When Co2Ni2GePb (P4mm) is calculated with AM05, the density of states within about 0.2 eV of the Fermi level is 1.215 states/eV per atom, the spin polarisation near the Fermi level is -55.60 % and the largest spin moment on one atom is 0.922 μB.
We ran HSEsol on BaIr2Ni (R3m) and found that its density of states within about 0.2 eV of the Fermi level is 0.565 states/eV per atom and its mean Fermi velocity is 1.206 10⁵ m/s.
When Mg3PtAl3Ge2 (P-62m) is calculated with GGA-PBEsol, the density of states within about 0.2 eV of the Fermi level is 0.200 states/eV per atom, the shear modulus (Hill average) is 47.08 GPa, the Young's modulus (Hill average) is 119.3 GPa, the elastic constant C11 is 149.4 GPa, the elastic constant C12 is 46.58 GPa and the elastic constant C13 is 57.93 GPa.
When ScCo2Pb (Fm-3m) is calculated with HSE03, the density of states within about 0.2 eV of the Fermi level is 0.529 states/eV per atom, the spin polarisation near the Fermi level is -60.58 % and the largest spin moment on one atom is 1.855 μB.